Simulation summary

| crystal | space group | functional | remark | E − E$_{ZB}$ [meV/atom] |
|---|---|---|---|---|
| zinc monoselenide | P6$_3$/mmc, hexagonal | PET-MAD-S 1.6 (machine-learned potential) | doubtful: it includes the strain energy of another functional's geometry | 339.9 |
| wurtzite cadmium monosulfide | - | PBE+D3(BJ) | - | -0.93 |